Simulation summary

| Crystal | Symmetry | Theory | Index of refraction | Δn |
|---|---|---|---|---|
| BaAlH5 | Pna2_1 | r2SCAN, of the electrons alone, at long wavelengths | 2.081 | 0.026 |
| lithium aluminum tetrabromide | Cmcm | LDA, of the electrons alone | 1.890 | 0.030 |